Calculated properties

1. SnF4(001), reaction Sn(acnac)* + F* + Hacnac(g) → Sn(acnac)2* + HF(g) (acnac = 4-iminopent-2-en-2-olate) at a top Sn atom (originally bonded to 6 F), 1.65 nm² cell: r2SCAN+rVV10 (remark: not checked against measurements) ΔE_rxn for the ligand-uptake step -0.17 eV
2. HfF4(100), reaction Hf(CH3COO)3* + F* + CH3COOH(g) → Hf(CH3COO)4* + HF(g) at a top Hf atom (originally bonded to 6 F), 1.52 nm² cell: RPBE//r2SCAN+rVV10 (remark: not checked against measurements; a state may be metastable) ΔE_rxn for the ligand-uptake step 1.86 eV
3. GaN(0001) at θ(Cl) = 0.75 ML with respect to top-layer Ga, reaction Ga(tfac)* + Cl* + Htfac(g) → Ga(tfac)2* + HCl(g) (tfac = trifluoroacetylacetonate) at a top Ga atom (originally bonded to 3 N and 2 Cl), in-plane supercell area: 1.05 nm2: rev-vdW-DF2//r2SCAN+rVV10 (remark: not checked against measurements; a state may be metastable; crowded by its periodic images; the polar slab has an unscreened field) ΔE_rxn for the ligand-uptake step 2.58 eV
4. CdF2(111) surface, reaction Cd* + F* + Si(CH3)3(OCH3)(g) → Cd(OCH3)* + SiF(CH3)3(g) at a top Cd atom (originally bonded to 7 F), in-plane supercell area: 1.50 nm2: r2SCAN+rVV10 (remark: not checked against measurements; a state may be metastable) ΔE_rxn for the ligand-uptake step -0.25 eV
5. amorphous HfOF2, reaction HfI3* + F* + HI(g) → HfI4* + HF(g) at a top Hf atom (originally bonded to 6 F), 1.39 nm² cell: ωB97M-V//r2SCAN+rVV10 (remark: not checked against measurements; a state may be metastable; one site of one small amorphous model) ΔE_rxn for the ligand-uptake step 0.75 eV
6. ZnF2(101), reaction Zn* + F* + Hacac(g) → Zn(acac)* + HF(g) at a top Zn atom (originally bonded to 5 F), 1.32 nm² cell: rev-vdW-DF2//r2SCAN+rVV10 (remark: not checked against measurements) ΔE_rxn for the ligand-uptake step -0.38 eV
7. α-AlF3(01-12) with one extra AlF3 formula unit, reaction Al(tfac)* + F* + Htfac(g) → Al(tfac)2* + HF(g) (tfac = trifluoroacetylacetonate) at the added Al atom (originally bonded to 5 F), in-plane supercell area: 1.92 nm2: RPBE//r2SCAN+rVV10 (remark: not checked against measurements; a state may be metastable) ΔE_rxn for the ligand-uptake step 0.53 eV
8. AlN(0001), with three F for every four top Al atoms, reaction Al* + F* + CH3OH(g) → Al(OCH3)* + HF(g) at a top Al atom (originally bonded to 3 N and 3 F), 1.33 nm² cell: rev-vdW-DF2//r2SCAN+rVV10 (remark: not checked against measurements; the polar slab has an unscreened field) ΔE_rxn for the ligand-uptake step -0.16 eV
9. fluorinated (110) face of rutile-phase SnO2 carrying 9.3 fluorine atoms per square nanometer, reaction Sn(OiPr)2* + F* + iPrOH(g) → Sn(OiPr)3* + HF(g) at a top Sn atom (originally bonded to 5 O and 1 F), in-plane supercell area: 1.29 nm2: r2SCAN+rVV10 (remark: not checked against measurements; a state may be metastable; sensitive to the slab's thickness) ΔE_rxn for the ligand-uptake step 0.59 eV